EI fragmentation pathway GaI + e⁻ → Ga⁺ + I + 2e⁻ (gas phase) / r2SCAN-D4//ωB97X-D3(BJ) (remark: not checked against measurements) / 0 K thermochemical threshold energy 9.68 eV
gaseous Mg(NMe2)2, name: bis(dimethylamido)magnesium / ωB97X-D3(BJ) / vibrational zero-point energy 4.433 eV
gas-phase reaction CH2CHCHCCCH2 → CH2CHCCCCH2 + H / a collision-limit estimate on ωB97M(2)//PBE0-D3(BJ) with Lindemann falloff (remark: not checked against measurements) / log10(k_max / s⁻¹) at 300 °C in 100 Pa N₂, with k_max an upper bound on the rate constant -16.7
gaseous PH2(SMe), name: (methanethiolato)phosphine / ωB97X-D3(BJ) / Hirshfeld atomic charge of P 0.05 e / Hirshfeld charge per terminal H on the central P atom -0.01 e / Hirshfeld charge on the methanethiolato ligand -0.04 e
the gas-phase dissociation TiCl2(OtBu) → TiCl(OtBu) + Cl / r2SCAN-D4//ωB97X-D3(BJ) (remark: not checked against measurements) / 0 K bond dissociation energy 4.91 eV
vacuum-separated ZrO₂ (100) slab containing 7 cation planes and constructed from the antipolar orthorhombic structure (space group Pbca), pristine surface, indexed using lattice parameters 10.1, 5.3 and 5.1 Å / one-shot HSE06 on r2SCAN+rVV10 orbitals and geometries (remark: this method missed its lab check; the k-mesh can miss a band edge) / ionization energy from the bulk VBM at the surface with the higher vacuum level 8.56 eV / ionisation energy I from bulk Ev at the face with lower E_vac 8.45 eV
Cu (space group Fm-3m), interstitial F, under 1 bar of F2, if no compound forms / RPBE on rescaled r2SCAN geometries (remark: not checked against measurements) / log₁₀ solubility of F (F/host atomic ratio) at 100 °C -10.1 / log₁₀ solubility of F (F/host atomic ratio) at 400 °C -7.3 / log₁₀ solubility of F (F/host atomic ratio) at 800 °C -6.0
gas-phase ligand-exchange reaction AlF₃ + SiH₃N(CH₃)₂ → Al(N(CH₃)₂)F₂ + SiH₃F / ωB97X-D3(BJ) / distance between the Al and F atoms of the reacting bond in the first reactant 1.64 Å / Al–F Mayer bond order in the first reactant (reacting bond) 1.15 / Hirshfeld charge of Al in the first reactant 0.86 e / reacting Si-N bond distance in reactant 2 1.72 Å / Mayer bond order of the second reactant's reacting silicon–nitrogen bond 1.11 / q_Hirshfeld(Si) in reactant 2 0.34 e
otherwise H-passivated Si(001)-2×1 surface with rebonded SB steps, reaction SiH3CH3(g) → SiH2CH3* + H* (dissociative adsorption) at the two atoms of the upper terrace's last dimer (bare Si and bare Si), A = 4.73 nm² per surface cell / r2SCAN+rVV10 (remark: not checked against measurements) / binding energy before reaction (negative if bound) -0.33 eV / energy of reaction, from isolated reactants to product -2.29 eV
amorphous SiO₂ bearing 4.1 fluorine atoms per square nanometer, intact adsorbed pyridine, coverage 0.69 × 10¹⁴ cm⁻² / r2SCAN on r2SCAN+rVV10 geometries (remark: one small patch, and a learned potential made the glass; the surface is metastable, as it has a lower form) / vacuum-level shift upon adsorption (vs. the adsorbate-free surface) -1.18 eV
dissociation of Al(acac)Cl₂* into AlCl₂* and acac* on Al/Co-terminated CoAl(110), acac: acetylacetonate / RPBE//rev-vdW-DF2 (remark: this method puts whole depositions too far uphill) / energy of reaction with all species adsorbed separately 0.44 eV
Ta₄N₃ (space group I4/mmm, #139), vacancy-mediated migration of nickel, ordered compound, not a random alloy, X_Ta–V_Ta pair (X = migrating atom) / r2SCAN meta-GGA (remark: not checked against measurements; activation energies built on it missed their lab check) / in-plane migration barrier, (001) plane 4.43 eV / upper limit on the migration energy for diffusion in all three dimensions 4.48 eV / highest saddle-point energy for solute jumps, relative to the most stable solute–vacancy pair 1.17 eV